DFT-PBEsol predicts that C at the coincidence interface of Ru(0001) with Ti(0001) (one solute atom per 1.01 nm², matched at 16:13 surface cells, rotated by 13.9°, Ti strained by 2.2% and 2.2%) (remark: the same calculation in r2SCAN missed its lab check; an idealized interface, with no sites tried inside the Ti; a lower, rearranged form isn't counted; the conductor would break within itself first) has a Rice-Wang embrittlement energy per solute atom, signed negative for embrittlers and positive for cohesion enhancers, solute ending up on the Ti fracture surface of -0.35 eV.
PBEsol on r2SCAN geometries predicts that interstitial W in Ta2AlC (P63/mmc) (remark: not checked against measurements) has a W defect formation energy (reference: elemental bulk W) of 3.22 eV.